DFT results

We ran HISS on Co at the Fe position (Co_Fe) in L12-ordered Fe₃Pt (site fraction 1/24) (remark: doubtful: the cell isn't fully relaxed) and found that its electronic DOS in a window of about ±0.4 eV centered on the Fermi energy is 0.306 states/eV per atom, its spin polarisation near the Fermi level is -38.27 %, its cell spin magnetic moment is 77.64 μB and its maximum local spin moment is 3.534 μB.

When D022 niobium trialuminide is calculated with GAM, the electronic DOS in a window of about ±0.4 eV centered on the Fermi energy is 0.188 states/eV per atom.

We ran HSE12s on SrYO [P-1] and found that its electronic DOS in a window of about ±0.4 eV centered on the Fermi energy is 0.604 states/eV per atom.

We ran MGGAC on La₂Ni₂FeRuAl₄ [P-4m2] and found that its electronic DOS in a window of about ±0.4 eV centered on the Fermi energy is 0.705 states/eV per atom, its spin polarisation near the Fermi level is -12.75 % and its maximum local spin moment is 2.604 μB.